Computed values

Formula, Symmetry, Case, Method, Remark, Formation energy [eV per atom]
Co2Pt7, Fmmm, -, GGA-PBEsol, -, -0.06
AuSnBi, F-43m, -, r2SCAN-L, doubtful: it includes the strain energy of another functional's geometry, 0.03
Ag5In2Sn, Pmmm, -, r²SCAN, -, 0.02
TaNbMo10, C2/m, -, r2SCAN+SOC, -, -0.07
Sc2Mn2Ga2C, C2/m, -, GGA-PBEsol, -, -0.51
Zr3TaPt2Ge4, Cm, -, SevenNet-0 (machine-learned potential), -, -0.73
Ru2IrRhCo3, Pm, -, PET-OMat-S (machine-learned potential), -, 0.10
Y2Pd5PtSi, Cm, -, PET-MAD-S 1.6 (machine-learned potential), -, -0.98
Zr3Ti3CoS2, P-62m, -, HSE, -, -0.86
HfZrCoNi, Amm2, -, GGA-PBEsol, -, -0.45
Hf4PtS10, C2/m, "two-dimensional crystal, 1L nanosheet", rVV10, -, -1.33
BaGa4O7, P6_3/m, -, r²SCAN, -, -2.32
Pt4NiAl5, Cmmm, -, GGA-PBEsol, -, -0.88
AlInSi2S6, P312, -, DFT-LDA, -, -0.80
In7Ag, P-6m2, -, r²SCAN, -, 0.06
WHg2TlF6, Immm, -, HSE, doubtful: it includes the strain energy of another functional's geometry, -1.89